First-principles data

TASK run on V_O + N near the interface of a-Al2O3 on bixbyite In2O3(001), 1.2 Å deep in a-Al2O3, measured from interface 1 (remark: one site in one model; a metastable level in HSE06; the same calculation in HSE06 missed its lab check) finished: transition level above valence band of bixbyite In2O3 (+2/+1) = 1.60 eV, transition level above valence band of bixbyite In2O3 (+1/0) = 0.82 eV